DFT results

amorphous In-Ga-Zn oxide (In:Ga:Zn = 2:2:1), Zn atom (bonded to 4 O; 3.74 Å from the defect) at interstitial H (charge -1; as a hydroxyl; nearest metals Zn at 2.5 Å, Ga at 2.5 Å, In at 2.8 Å, Zn at 2.8 Å and In at 3.0 Å) / LAK on r²SCAN geometries (remark: such values missed their lab check; a learned potential made the glass; metals trap two of the electrons, and in HSE06 such forms are almost never as stable as charge +1) / ⁶⁷Zn quadrupolar coupling constant C_Q: -16.5 MHz
amorphous Ga-Zn oxide (Ga:Zn = 2:1), Zn atom (bonded to 4 O; 2.39 Å from the defect) at an O vacancy holding two H (charge +2; as one H on metal and a hydroxyl; the missing O was bonded to 3 Ga; nearest metals Ga at 1.6 Å, Ga at 2.0 Å, Ga at 2.3 Å, Zn at 3.1 Å and Ga at 3.2 Å) / LAK on r²SCAN geometries (remark: such values missed their lab check; a learned potential made the glass) / ⁶⁷Zn quadrupolar coupling constant C_Q: -24.8 MHz